monoclinic HfO2 (No. 14), F_O–Ba_Hf center, on the O site with 3 Hf neighbours at a mean 2.08 Å, net spin 1 μB at charge +2 and 0 μB at charge +1 by r²SCAN (remark: one charge would lose its carrier to a band; such barriers missed their lab check, and real ones can be far lower) -> classical electron capture barrier at charge +2 from the configuration coordinate diagram 1.89 eV
Si, N_i–Ge_Si center, net spin 1 μB at charge 0 and 0 μB at charge -1, in a metastable form at charge 0 by r²SCAN (remark: such values missed their lab check) -> full width at half maximum of the emission band at 0 K for electron capture at charge 0 0.09 eV